Simulation summary

2H-tungsten telluride, +1.6% [0001] uniaxial strain, lateral dimensions fixed | r2SCAN+rVV10 | lowest optical phonon at the zone centre (negative if imaginary): 19.16 cm⁻¹
SnPbGe<sub>10</sub> (Cm, No. 8) | r²SCAN | computed band gap: 0.00 eV
Ca<sub>2</sub>GaSi<sub>3</sub> (Pmm2, No. 25) | mBEEF | density of states within about 0.2 eV of the Fermi level: 0.372 states/eV per atom
GaRhF6 (R-3) | r²SCAN | static dielectric constant: 5.5
Co2AgAl (P3m1) | SevenNet-l3i5 (machine-learned potential) | lowest optical phonon at the zone centre (negative if imaginary): 58.09 cm⁻¹
NbMo<sub>4</sub>Pt<sub>2</sub>Ru (P-4m2, No. 115) | r²SCAN | volume: 15.6 Å³ per atom
Al<sub>2</sub>BiSbTe<sub>4</sub> (P2/m, No. 10) | GGA-PBEsol | bulk modulus: 56 GPa
wurtzite magnesium telluride (P6<sub>3</sub>mc, No. 186), (0001) biaxial strain, ε = +1.5% | GGA-PBEsol | computed smallest direct gap: 2.216 eV; vs expt.: unstrained MgTe (β, wurtzite, P63mc): band gap 3.49 eV (direct)
ordered Cd<sub>0.4</sub>Zn<sub>0.6</sub>O (I-4m2, No. 119) | GGA-PBEsol | volume: 13.3 Å³ per atom
Au<sub>3</sub>VS<sub>3</sub>Se (R3m, No. 160) | GGA-PBEsol | lowest optical phonon at the zone centre (negative if imaginary): 32.68 cm⁻¹
Mg<sub>2</sub>HgZn<sub>3</sub>S<sub>6</sub> (P3m1, No. 156) | r2SCAN+rVV10 | formation energy: -1.10 eV per atom
InZrAg (P63/mmc) | HSE | volume: 20.5 Å³ per atom
AgNCO (P2<sub>1</sub>/m, No. 11), (001) biaxial strain, ε = +1% | r2SCAN+D3(BJ) | energy relative to the unstrained cell: 0.257 meV/atom | mean in-plane stress, positive in tension: 0.286 GPa
ordered In<sub>0.75</sub>Al<sub>0.25</sub>P<sub>0.75</sub>Sb<sub>0.25</sub> (Pmm2, No. 25), (100) biaxial strain, ε = +2% | HSE | computed smallest direct gap: 0.894 eV | energy relative to the unstrained cell: 8.555 meV/atom | mean in-plane stress, positive in tension: 2.549 GPa
CaZr2SeO8 (Cmmm), on the lattice of CaZr2TeO8 | r²SCAN (remark: without LO-TO splitting) | highest zone-center phonon: 727 cm⁻¹
YZrB<sub>4</sub> (Immm, No. 71) | r²SCAN | phonon-limited resistivity at 300 K: 9.5 μΩ cm
zirconium monoarsenide (P6<sub>3</sub>/mmc, No. 194), starting model isostructural with NiAs | HSE03+SOC | computed band gap: 0.00 eV
InGaAlN<sub>3</sub> (P3m1, No. 156), +1% [0001] uniaxial strain | r²SCAN | energy relative to the unstrained cell: 1.265 meV/atom | uniaxial stress, positive in tension: 3.421 GPa
AuAg3In2 (Pm) | GGA-PBEsol | formation energy: -0.07 eV per atom
Ba<sub>3</sub>Cu<sub>2</sub>AgO<sub>6</sub> (C2/m, No. 12) | r²SCAN | volume: 15.7 Å³ per atom
zinc-blende AlP (F-43m), -1% biaxial strain in the (110) plane | r2SCANh | volume: 20.1 Å³ per atom
ordered Hf<sub>0.5</sub>Ti<sub>0.5</sub>Al (P4/mmm, No. 123) | GGA-PBEsol (remark: without LO-TO splitting) | highest zone-center phonon: 311 cm⁻¹
CaIrGaSi (R3m, No. 160) | PET-OMAD-S (machine-learned potential) | lowest optical phonon at the zone centre (negative if imaginary): 117.8 cm⁻¹
ordered Mg<sub>0.2</sub>Cd<sub>0.6</sub>Hg<sub>0.2</sub>S (R3m, No. 160) | PET-OMat-S+D3(BJ) (machine-learned potential) | elastic constant C44: 14.11 GPa | Poisson's ratio (Hill average): 0.370 | longitudinal speed of sound in a polycrystal: 4.030 km/s | transverse speed of sound in a polycrystal: 1.828 km/s | elastic Debye temperature: 210.6 K
LiLuAg<sub>2</sub>P<sub>2</sub> (P-3m1, No. 164) | MACE-MPA-0 (machine-learned potential) | shear modulus (Hill average): 37.88 GPa | Young's modulus (Hill average): 99.97 GPa | elastic constant C11: 160.9 GPa | elastic constant C12: 76.46 GPa | elastic constant C13: 52.31 GPa | elastic constant C33: 151.2 GPa
Ca<sub>2</sub>AuIn (P4/mmm, No. 123) | GGA-PBEsol (remark: doubtful) | mean Fermi velocity: 5.237 10⁵ m/s
Na<sub>2</sub>HgCl<sub>2</sub>Br<sub>2</sub> (C2, No. 5) | GGA-PBEsol | computed smallest direct gap: 2.077 eV
ordered ZnS<sub>0.6</sub>Se<sub>0.2</sub>Te<sub>0.2</sub> (R3m, No. 160), (10-10) biaxial strain, ε = +3% | HSE12s | volume: 23.1 Å³ per atom
CuGa<sub>2</sub>AsS<sub>2</sub> (I-4m2, No. 119) | r²SCAN | volume: 20.0 Å³ per atom
MgCu<sub>2</sub>SiS<sub>4</sub> (I-42m, No. 121), (001) biaxial strain, ε = +2.25% | PET-OMat-S (machine-learned potential) | energy relative to the unstrained cell: 5.181 meV/atom | mean in-plane stress, positive in tension: 1.844 GPa
CsBaSb (P4/nmm, No. 129) | PET-OMat-S+D3(BJ) (machine-learned potential) | elastic constant C44: 4.03 GPa | Poisson's ratio (Hill average): 0.332 | longitudinal speed of sound in a polycrystal: 2.377 km/s | transverse speed of sound in a polycrystal: 1.193 km/s | elastic Debye temperature: 106.2 K
BaPd2Ga (R-3m) | GGA-PBEsol | computed band gap: 0.00 eV